{"formula": "KCuF6", "sg": "R-3, rhombohedral", "xc": "PET-MAD-S 1.6 (machine-learned potential)", "remark": "without LO-TO splitting", "highest zone-center phonon frequency [cm-1]": 666}
{"formula": "Ca2NiO3F", "sg": "P4/nmm, tetragonal", "xc": "HSE06", "remark": "without LO-TO splitting", "highest zone-center phonon frequency [cm-1]": 640}
{"formula": "BeHg4S5", "sg": "R3m, rhombohedral", "xc": "PET-OMat-S (machine-learned potential)", "remark": "without LO-TO splitting", "highest zone-center phonon frequency [cm-1]": 597}
{"formula": "C2N2O3", "sg": "Pnma", "xc": "HSE06+D3(BJ)", "remark": "without LO-TO splitting", "highest zone-center phonon frequency [cm-1]": 2348}
{"formula": "Sc2STe2", "sg": "Cm, monoclinic", "xc": "MACE-MPA-0+D3(BJ) (machine-learned potential)", "remark": "without LO-TO splitting", "highest zone-center phonon frequency [cm-1]": 308}
{"formula": "AuCu2Ag", "sg": "P4/mmm, tetragonal", "xc": "PBEsol", "remark": "without LO-TO splitting", "highest zone-center phonon frequency [cm-1]": 211}
{"formula": "LiHfIrGe", "sg": "F-43m, cubic", "xc": "PBEsol", "remark": "without LO-TO splitting", "highest zone-center phonon frequency [cm-1]": 400}
{"formula": "MgSn3N4", "sg": "Pm-3m", "xc": "PBEsol", "remark": "without LO-TO splitting", "highest zone-center phonon frequency [cm-1]": 413}